Calculated properties

Within ωB97M-V/SMD//B3LYP-D4 with no outer waters, aqueous [Co(C2H7NO)(H2O)4]²⁺ (octahedral, quartet, ligand bound by 1 alcohol OH and 1 amine N, protonated at coordinated alcohol O; ligand, in any protonation state: ethanolamine) is found to have a Co–N(amine) Wiberg bond index of 0.23, a Wiberg bond order from Co to the ligand's alcohol OH of 0.14, a smallest Wiberg bond order among the Co–OH2 bonds of 0.15 and a Co–H₂O Wiberg bond order (highest value) of 0.16.